At the PET-MAD-S 1.6 (machine-learned potential) level, tetragonal Zr4MoN4 (zirconium molybdenum nitride) (I4/m) (-1.5% (001) biaxial strain) shows an average volume per atom of 12.5 A^3/atom.

At the r2SCAN level, monoclinic Rb3KCu2Sb2 (rubidium potassium copper antimonide) (Pm) (-2.4% axial strain in the [100] direction) shows a m_e* of 0.48 m_0.